{"compound": "SrMnIn₃", "space_group": "Pm-3m, #221", "system": "+1% [001] uniaxial strain", "method": "DFT-PBEsol", "volume [Å³/atom]": 26.0}